Q: What does r2SCAN+rVV10 give for Ge2ScGaTe5 [P3m1]?
A: The density of states within about 0.2 eV of the Fermi level is 0.374 states/eV per atom.

Task: estimate the PBEsol result for Si4GeCSn2 [Cm].
Answer: density of states within about 0.2 eV of the Fermi level 0.122 states/eV per atom

Task: estimate the LDA result for SnS [P63mc] (at the lattice parameters of PbS).
Answer: density of states within about 0.2 eV of the Fermi level 0.064 states/eV per atom

Task: estimate the PBE result for PbSnS2 [R3m] (at the lattice parameters of PbHgS2).
Answer: density of states within about 0.2 eV of the Fermi level 0.195 states/eV per atom and mean Fermi velocity 2.996 10⁵ m/s

Task: estimate the LDA result for Ga2B2N3Sb [Pmm2] (remark: doubtful).
Answer: density of states within about 0.2 eV of the Fermi level 0.049 states/eV per atom

Task: estimate the PBEsol result for MoSb [P63/mmc] (at the lattice parameters of CrSb).
Answer: density of states within about 0.2 eV of the Fermi level 1.145 states/eV per atom, mean Fermi velocity 3.088 10⁵ m/s and largest spin moment on one atom 0.000 μB

Task: estimate the PBEsol result for Ca3ZrCAs2 [P-6m2] (remark: doubtful).
Answer: density of states within about 0.2 eV of the Fermi level 0.397 states/eV per atom

Q: What does r2SCAN give for MnFePd6 [Fm-3m]?
A: The density of states within about 0.2 eV of the Fermi level is 0.622 states/eV per atom and the largest spin moment on one atom is 4.096 μB.

Q: What does LDA give for La2Ni2In [P4/mbm] ([100]–[001] shear strain: +2.25%)?
A: The density of states within about 0.2 eV of the Fermi level is 0.655 states/eV per atom.

Q: What does LAK give for TiNbN2 [P4/mmm] (on the lattice of ZrNbN2)?
A: The density of states within about 0.2 eV of the Fermi level is 0.530 states/eV per atom.

Q: What does PBEsol give for NbMo3As4 [Pm] ((001) plane strained biaxially by -1%)?
A: The density of states within about 0.2 eV of the Fermi level is 0.588 states/eV per atom, the energy relative to the unstrained cell is 2.201 meV/atom and the mean in-plane stress, positive in tension is -2.157 GPa.

Q: What does PBEsol give for Cr2AlNbSe6 [R3]?
A: The density of states within about 0.2 eV of the Fermi level is 0.319 states/eV per atom, the spin polarisation near the Fermi level is -52.19 % and the largest spin moment on one atom is 2.663 μB.

Task: estimate the PBEsol result for CaHfAs2 [R-3m] (ε_biax = +1% in the (0001) plane, all other strains zero).
Answer: density of states within about 0.2 eV of the Fermi level 0.159 states/eV per atom, mean Fermi velocity 6.154 10⁵ m/s, energy relative to the unstrained cell 2.355 meV/atom and mean in-plane stress, positive in tension 1.762 GPa

Task: estimate the PBEsol result for RhAl [P3m1].
Answer: density of states within about 0.2 eV of the Fermi level 0.700 states/eV per atom, mean Fermi velocity 4.639 10⁵ m/s, Drude plasma energy (mean over directions) 5.941 eV, Drude plasma energy (in the basal plane) 6.786 eV, Drude plasma energy (along c) 3.711 eV and resistivity times mean free path, ρλ (mean over directions) 7.726 10⁻¹⁶ Ω m²

Q: What does r2SCAN give for GdScIr4 [F-43m]?
A: The density of states within about 0.2 eV of the Fermi level is 0.574 states/eV per atom, the spin polarisation near the Fermi level is 7.40 % and the largest spin moment on one atom is 6.823 μB.

Task: estimate the LDA result for B2 AlRu [Pm-3m] (-2% uniaxial strain along [111]).
Answer: density of states within about 0.2 eV of the Fermi level 0.740 states/eV per atom, mean Fermi velocity 5.865 10⁵ m/s, energy relative to the unstrained cell 5.826 meV/atom and uniaxial stress, positive in tension -7.641 GPa

Q: What does LAK give for NiSi2 [Fm-3m] (+2.4% [001] uniaxial strain)?
A: The density of states within about 0.2 eV of the Fermi level is 0.271 states/eV per atom, the mean Fermi velocity is 6.637 10⁵ m/s, the energy relative to the unstrained cell is 2.069 meV/atom and the uniaxial stress, positive in tension is 1.919 GPa.

Q: What does SCAN give for simple cubic Bi?
A: The density of states within about 0.2 eV of the Fermi level is 0.506 states/eV per atom and the mean Fermi velocity is 17.89 10⁵ m/s.

Q: What does r2SCAN give for half-Heusler ErAuSn [F-43m]?
A: The density of states within about 0.2 eV of the Fermi level is 2.501 states/eV per atom, the mean Fermi velocity is 0.399 10⁵ m/s, the spin polarisation near the Fermi level is -95.64 % and the largest spin moment on one atom is 2.819 μB.

Q: What does PBE give for AgBiO3 [R-3] (-1.6% biaxial strain in the (0001) plane) (remark: doubtful)?
A: The density of states within about 0.2 eV of the Fermi level is 0.212 states/eV per atom.

Task: estimate the PBEsol result for TaW [Cmmm].
Answer: density of states within about 0.2 eV of the Fermi level 0.760 states/eV per atom and mean Fermi velocity 6.293 10⁵ m/s

Q: What does PBEsol give for MgCrPBr [Pmm2] ([010]–[001] shear strain: +1.5%)?
A: The density of states within about 0.2 eV of the Fermi level is 0.404 states/eV per atom, the mean Fermi velocity is 2.799 10⁵ m/s, the spin polarisation near the Fermi level is 100 %, the largest spin moment on one atom is 3.531 μB, the energy relative to the unstrained cell is 0.199 meV/atom and the shear stress is 0.184 GPa.

Q: What does PBEsol give for Zn3SSe2 [Immm]?
A: The density of states within about 0.2 eV of the Fermi level is 0.219 states/eV per atom.

Q: What does PBE+SOC give for LaPb3 [Pm-3m] (remark: doubtful)?
A: The density of states within about 0.2 eV of the Fermi level is 0.663 states/eV per atom and the mean Fermi velocity is 4.221 10⁵ m/s.

Task: estimate the PBE result for In2Sb2AlP5 [Cm] (at the lattice parameters of In2Ga2AlP5).
Answer: density of states within about 0.2 eV of the Fermi level 0.099 states/eV per atom

Task: estimate the PBE result for TiMoC [P3m1].
Answer: density of states within about 0.2 eV of the Fermi level 0.631 states/eV per atom, mean Fermi velocity 1.995 10⁵ m/s, Drude plasma energy (mean over directions) 2.150 eV, Drude plasma energy (in the basal plane) 2.121 eV, Drude plasma energy (along c) 2.209 eV and resistivity times mean free path, ρλ (mean over directions) 20.43 10⁻¹⁶ Ω m²

Q: What does PBEsol give for β-tin-type InSb ((001) plane strained biaxially by -1%)?
A: The density of states within about 0.2 eV of the Fermi level is 0.396 states/eV per atom, the mean Fermi velocity is 12.12 10⁵ m/s, the energy relative to the unstrained cell is 1.972 meV/atom and the mean in-plane stress, positive in tension is -1.222 GPa.

Task: estimate the PBE result for Pb3SnO [Pm-3m] (remark: doubtful).
Answer: density of states within about 0.2 eV of the Fermi level 0.206 states/eV per atom

Task: estimate the AM05 result for Cu2FCl [P4/mmm] (P = 4 GPa) (remark: doubtful).
Answer: density of states within about 0.2 eV of the Fermi level 0.035 states/eV per atom

Q: What does LDA give for HFeS2 [Cmcm] (P = 12 GPa) (remark: doubtful)?
A: The density of states within about 0.2 eV of the Fermi level is 0.677 states/eV per atom.

Task: estimate the LDA result for TaCuS2 [P63mc] ((0001) plane strained biaxially by -1.5%).
Answer: density of states within about 0.2 eV of the Fermi level 0.043 states/eV per atom

Q: What does r2SCAN+rVV10 give for LaIr3Ge2 [P6/mmm]?
A: The density of states within about 0.2 eV of the Fermi level is 0.304 states/eV per atom.